When an MFM capacitor at 0 V (ferroelectric: Pca21 Hf₀.₅Zr₀.₅O₂ (001), both electrodes: Si-terminated CoSi₂ (001)) (8 cation planes thick, ordered alloy, fluorite-type CoSi2 strained to fit the film, abrupt single-domain model, polarization counted from cubic fluorite, with 1/2 N added for each outermost cation at its top interface, polarized away from the top interface) is calculated with r2SCAN+rVV10 (remark: not checked against measurements), the average out-of-plane polar cation–anion displacement in the bulk is 0.29 Å.

When a short-circuited Pt(111)/wurtzite AlN(0001)/Pt(111) capacitor (8 cation planes thick, fcc Pt strained to fit the film, single domain, with 1/3 F added for each outermost cation at its top interface, polarized toward the top interface) is calculated with r2SCAN+rVV10 (remark: not checked against measurements), the average out-of-plane polar cation–anion displacement in the bulk is 0.59 Å.